DFT results

1. Ti4V3Mn5 (Amm2): r2SCAN+SOC magnetic anisotropy constant 0.27 MJ/m³, magnetic anisotropy energy 0.035 meV per magnetic atom, magnetic anisotropy field 2.4 T, magnetic hardness parameter 2.08, bound on the energy product 15 kJ/m³, spin magnetisation 0.28 T
2. RhTi2Se4 (C2/m): DFT-r2SCAN mean Bader basin volume (Rh) 15.8 Å³, mean Bader basin volume (Ti) 9.9 Å³, mean Bader basin volume (Se) 24.4 Å³